Simulation summary

1. VWO₅ (Pmn2₁), +2.4% (001) biaxial strain, out-of-plane dimension fixed: PBEsol density of states within about 0.4 eV of the Fermi energy 0.228 states/eV per atom, spin polarization P close to the Fermi level 74.40 %, maximum site-projected spin moment 0.750 μB, strain energy 14.03 meV/atom, average in-plane stress (tensile positive) 7.190 GPa